Computed values

We ran r²SCAN on an O atom (bonded to 1 In and 2 Ga; to 2 In and 2 Ga without the defect; 2.17 Å from the defect) at an O vacancy (charge 0; the missing O was bonded to 2 In and 2 Ga; nearest metals In at 1.9 Å, Ga at 1.9 Å, Ga at 2.4 Å, In at 2.4 Å and In at 3.6 Å) in amorphous phase of In-Ga-Zn-O with 2:3:1 cation stoichiometry (remark: not checked against measurements; a learned potential made the glass; with the core hole its sign may differ) and found that its initial-state O 1s binding energy relative to the average for oxygen in the defect-free film is -0.28 eV and its defect-induced initial-state shift in the O 1s binding energy of the same atom is 0.18 eV.
When an O atom (bonded to 4 In; 2.76 Å from the defect) at an O vacancy holding one H (charge -1; as H on metal; the missing O was bonded to 4 In; nearest metals In at 2.1 Å, In at 2.1 Å, In at 2.5 Å, In at 2.6 Å and In at 2.8 Å) in amorphous phase of In-Ga-Zn-O with 3:1:1 cation stoichiometry is calculated with r²SCAN (remark: not checked against measurements; a learned potential made the glass; it may ionize in a larger cell; metals trap two of the electrons, and in HSE06 such forms are almost never as stable as charge +1; without the cell's charged background, about 0.2 eV higher per unit of positive charge; with the core hole its sign may differ), the initial-state O 1s binding energy relative to the average for oxygen in the defect-free film is -0.14 eV and the defect-induced initial-state shift in the O 1s binding energy of the same atom is -0.10 eV.
When an O atom (bonded to 2 Ga and 1 Zn; to 2 Ga without the defect; 3.54 Å from the defect) at an O vacancy (charge +2; the missing O was bonded to 2 Ga and 1 Zn; nearest metals Ga at 1.9 Å, Ga at 2.2 Å, Zn at 2.5 Å, Ga at 3.4 Å and Ga at 3.5 Å) in amorphous Ga-Zn oxide (Ga:Zn = 2:1) is calculated with r²SCAN (remark: not checked against measurements; a learned potential made the glass; without the cell's charged background, about 0.2 eV higher per unit of positive charge; with the core hole its sign may differ), the initial-state O 1s binding energy relative to the average for oxygen in the defect-free film is 0.10 eV and the defect-induced initial-state shift in the O 1s binding energy of the same atom is 0.75 eV.
When an O atom (bonded to 2 In and 2 Zn; 2.77 Å from the defect) at an O vacancy (charge +2; the missing O was bonded to 2 In and 2 Zn; nearest metals Zn at 2.2 Å, In at 2.5 Å, Zn at 2.6 Å, In at 2.6 Å and Zn at 3.3 Å) in indium zinc oxide (amorphous, 1 In per 2 Zn) is calculated with r²SCAN (remark: not checked against measurements; a learned potential made the glass; without the cell's charged background, about 0.2 eV higher per unit of positive charge; with the core hole its sign may differ), the initial-state O 1s binding energy relative to the average for oxygen in the defect-free film is 0.28 eV and the defect-induced initial-state shift in the O 1s binding energy of the same atom is 0.14 eV.